Computed values

PBEsol on HSE06 geometries gives the $\mathrm{P_{C}}$–$\mathrm{B_{C}}$ center in 4H-SiC (P6$_3$mc) (4H polytype, charge +1, spin 1/2, on the quasi-cubic site of C and the quasi-cubic site of C, about C1 symmetry, nucleus: Si with 2 C at 1.84 to 1.85 Å, 1 B at 1.93 Å and 1 P at 2.17 Å, 1.93 Å from the atom with the most spin) a spin-up minus spin-down electron count in the atom's Voronoi cell of 0.036 electrons.
DD-PBE0 on HSE06 geometries gives the $\mathrm{Y_{Hf}}$–$\mathrm{N_{O}}$ center in m-HfO$_2$ (charge -1, spin 1/2, on the O site with 4 Hf at a mean 2.20 Å, about C1 symmetry, nucleus: Y with 6 O at 2.14 to 2.32 Å and 1 N at 2.45 Å, part of the defect, 2.45 Å from the atom with the most spin) (remark: this charge is never the stable one) a spin-up minus spin-down electron count in the atom's Voronoi cell of 0.034 electrons.
DD-PBE0 on HSE06 geometries gives the $\mathrm{Y_{Zr}}$–$\mathrm{Ta_{Hf}}$ center in ZrHfO$_4$ (Pc) (polar orthorhombic phase, Hf and Zr in alternate (001) planes, charge +1, spin 1/2, about C1 symmetry, nucleus: Hf with 7 O at 2.09 to 2.26 Å, 2.11 Å from the atom with the most spin) (remark: a lower, rearranged state exists) a spin-up minus spin-down electron count in the atom's Voronoi cell of -0.010 electrons.
DD-PBE0 on HSE06 geometries gives Ga on P's site in zinc-blende GaP (F-43m) (charge -1, spin 1/2, about Cs symmetry, nucleus: Ga with 1 Ga at 2.36 Å and 3 P at 2.36 to 2.40 Å, 2.36 Å from the atom with the most spin, mean of 2 alike) a spin-up minus spin-down electron count in the atom's Voronoi cell of 0.034 electrons.